Simulation summary

| formula | space group | method | result |
|---|---|---|---|
| NiAg | P4/mmm, no. 123 | SevenNet-0 (machine-learned potential) | shear modulus (Hill average) 45.26 GPa; Young's modulus (Hill average) 121.5 GPa; elastic constant C11 245.6 GPa; elastic constant C12 53.61 GPa; elastic constant C13 104.1 GPa; elastic constant C33 153.2 GPa |
| Ni3AlBi | P-6m2, no. 187 | MACE-MPA-0 (machine-learned potential) | shear modulus (Hill average) 38.28 GPa; Young's modulus (Hill average) 103.7 GPa; elastic constant C11 177.2 GPa; elastic constant C12 115.3 GPa; elastic constant C13 61.05 GPa; elastic constant C33 241.1 GPa |
| Cd2PI | P3m1, no. 156 | DFT (PBEsol) | shear modulus (Hill average) 7.85 GPa; Young's modulus (Hill average) 21.57 GPa; elastic constant C11 66.50 GPa; elastic constant C12 36.79 GPa; elastic constant C13 9.99 GPa; elastic constant C33 34.65 GPa |
| Cu2GaAlO4 | P-3m1, no. 164 | DFT (r2SCAN) | shear modulus (Hill average) 76.26 GPa; Young's modulus (Hill average) 200.7 GPa; elastic constant C11 286.1 GPa; elastic constant C12 88.29 GPa; elastic constant C13 100.5 GPa |